Q: What does HSE06-D3(BJ)//r2SCAN+rVV10 give for the reaction C6H11O* + H* → C6H12O at a full inhibitor layer of 3-hexyne (bound by hexyne + H* → C6H11*; 2.7 per nm²) on amorphous WO3 with 4.1 OH per nm² (a model of tungsten's native oxide) (1.46 nm² cell) (remark: r2SCAN+rVV10 missed its lab check on layers' densities and losses; one patch of a glass that a learned potential made)?
A: The reaction barrier is 1.94 eV, the ΔE<sub>rxn</sub> (adsorbed products) is 0.50 eV, the energy of reaction to the separated products is 1.71 eV and the product desorption energy is 1.22 eV.